Computed values

Formula & Symmetry & Case & Theory & Remark & Result \\
\hline
rhombohedral OTa & R-3m & under 16 GPa pressure & HSE06 & - & DOS near E_F (about ±0.2 eV) 0.342 states/eV per atom; avg. Fermi velocity v_F 9.755 10⁵ m/s \\
Cu3Zn5 & Cmmm & - & HSE06 & - & DOS near E_F (about ±0.2 eV) 0.172 states/eV per atom \\
B20 ReSi & - & - & HSE12s & - & DOS near E_F (about ±0.2 eV) 0.492 states/eV per atom \\
tetragonal Au4Pt & I4/m & - & vdW-DF3-opt2 & - & DOS near E_F (about ±0.2 eV) 0.329 states/eV per atom \\
In3Bi2 & P-3m1 & on the lattice of In3Sb2 & r2SCAN & - & DOS near E_F (about ±0.2 eV) 0.372 states/eV per atom \\
Mg2Hf2Pd & I4/mmm & - & WC & - & DOS near E_F (about ±0.2 eV) 0.985 states/eV per atom \\
Ta2WCN2 & Pm & - & HSE03+SOC & - & DOS near E_F (about ±0.2 eV) 0.109 states/eV per atom \\
tetragonal AgBiCu & I4mm & fixed AgCuIn cell & r2SCAN & doubtful: it relaxed to a cell whose proportions differ from the given one's by over 8% & DOS near E_F (about ±0.2 eV) 0.249 states/eV per atom; avg. Fermi velocity v_F 12.31 10⁵ m/s \\
cubic Ta2TiW & F-43m & - & HSEsol & - & DOS near E_F (about ±0.2 eV) 1.095 states/eV per atom; avg. Fermi velocity v_F 6.027 10⁵ m/s \\
tetragonal InRh2Zn & P4/mmm & - & r2SCAN+D3(BJ) & - & DOS near E_F (about ±0.2 eV) 0.306 states/eV per atom; avg. Fermi velocity v_F 6.467 10⁵ m/s \\
rhombohedral Cr2Ta3 & R-3m & - & SCAN & - & DOS near E_F (about ±0.2 eV) 0.679 states/eV per atom \\
tetragonal HfRh3Ti2 & P4/mmm & - & r2SCAN+SOC & - & DOS near E_F (about ±0.2 eV) 0.835 states/eV per atom \\
antifluorite AsRh2 & - & - & WC & - & DOS near E_F (about ±0.2 eV) 0.356 states/eV per atom; avg. Fermi velocity v_F 7.874 10⁵ m/s \\
tetragonal CaCo2Si2 & I4/mmm & under uniaxial strain of +3% in the [110] direction & r2SCAN & - & DOS near E_F (about ±0.2 eV) 0.417 states/eV per atom; E_strained − E_unstrained 9.830 meV/atom; uniaxial stress (+ tensile, − compressive) 6.893 GPa \\
monoclinic C2Si2Ta3V & Pm & - & optB88-vdW & doubtful: the average over energy may be far from the value at the Fermi level itself, and can even change the other way & DOS near E_F (about ±0.2 eV) 0.514 states/eV per atom \\
hexagonal BSeTiZr & P-6m2 & - & HSE06 & - & DOS near E_F (about ±0.2 eV) 0.395 states/eV per atom \\